{"compound": "Al₆GaP₄As₃", "space_group": "R3m, No. 160", "system": "biaxially strained by +0.8% in the (0001) plane", "method": "hybrid DFT (HSE06)", "mean atomic volume [Å³/atom]": 21.7}
{"compound": "lithium pertechnetate (LiTcO₄)", "space_group": "Cmcm, No. 63", "method": "DFT (r2SCAN)", "remark": "doubtful", "hole effective mass (harmonic mean over directions) [mₑ]": 1.428}
{"compound": "C₂H₉N₁₁O₈", "space_group": "C2/c, No. 15", "method": "vdW-DF3-opt2", "calculated lowest direct band-gap energy E_dir [eV]": 2.855}
{"compound": "Sn3Pt2Se10", "space_group": "P-3m1", "system": "-2% biaxial strain in the (0001) plane", "method": "HSE06+D3(BJ)", "calculated band gap [eV]": 0.21}